formula & space group & theory & result & experiment \\
\hline
ZrNi2Be2Si & P-62m & r2SCAN meta-GGA & bulk modulus K 168 GPa & - \\
Li2AgF6 & P42/mnm & r2SCAN meta-GGA & theoretical band-gap energy 0.7 eV & - \\
BaHgGa & P63/mmc & r2SCAN+rVV10 & volume per atom 30 Å³ per atom & - \\
Cs2CdTe2 & Ibam & HSE06 hybrid DFT & theoretical band-gap energy 2.7 eV & - \\
NpTeSe & Immm & r2SCAN+rVV10 & maximum on-site magnetic moment 3.62 μB; absolute value of the spin polarization at E_F 87 % & - \\
Mn7Fe2Sb8 & P3m1 & r2SCAN meta-GGA & volume per atom 20 Å³ per atom & - \\
BaIr2As2 & P3221 & r2SCAN+rVV10 & bulk modulus K 118 GPa & - \\
ZrTi2Cl6 & C2/m & r2SCAN+U+rVV10 & maximum on-site magnetic moment 1.50 μB; net magnetization 0.00 T & - \\
Li2SiTeO6 & C2221 & r2SCAN+rVV10 & magnetic moment per atom 0.0 μB per atom & - \\
NbAs2 & C2/m & r2SCAN+rVV10 & calculated density 7.44 g cm⁻³; formation energy ΔE_cp relative to the most competing phases -90 meV per atom; E_coh 4.93 eV per atom; Fermi-level density of states 0.07 per eV per atom & density = 7.41 g/cm³ (monoclinic) \\
PtAl & Fm-3m & r2SCAN meta-GGA & magnetic moment per atom 0.0 μB per atom & - \\
CuInAs2S6 & P31c & r2SCAN+rVV10 & calculated density 3.89 g cm⁻³; formation energy ΔE_cp relative to the most competing phases 99 meV per atom; E_coh 3.39 eV per atom & - \\